Simulation summary

1. diamond cubic Si [Fd-3m], N interstitial next to a substitutional Bi impurity, charge 0, Cs symmetry, local vibrational mode: the highest of 3: r²SCAN harmonic ¹⁴N → ¹⁵N isotope shift for the defect N atom -27.7 cm⁻¹
2. 4H-SiC [P63mc], C on Si's site next to interstitial H, 4H polytype, charge +1, Cs symmetry, local vibrational mode: the 3rd highest of 6: r²SCAN (remark: may lie within the host's longitudinal optical band) harmonic frequency shift on replacing the defect's hydrogen with deuterium -6.9 cm⁻¹, ratio of harmonic wavenumbers before and after replacing the H atom in the defect with deuterium 1.007, harmonic vibrational frequency shift on substituting ¹³C for the defect's ¹²C -14.8 cm⁻¹
3. monoclinic HfO2 [P21/c], Al on Hf's site next to Si on Hf's site, charge -1, C1 symmetry, local vibrational mode: the 3rd highest of 3: r²SCAN (remark: its lab check passed, but had no case like this; may lie within the host's longitudinal optical band) harmonic vibrational frequency shift on substituting ³⁰Si for the defect's ²⁸Si -7.8 cm⁻¹
4. wurtzite GaN [P63mc], interstitial N, charge 0, Cs symmetry, local vibrational mode: the 3rd highest of 4, in a phonon gap: r²SCAN (remark: its lab check passed, but had no case like this) harmonic ¹⁴N → ¹⁵N isotope shift for the defect N atom -6.6 cm⁻¹, ¹⁴N → ¹⁵N isotope shift of the harmonic frequency for an N atom 1.35 Å from the defect N atom -4.2 cm⁻¹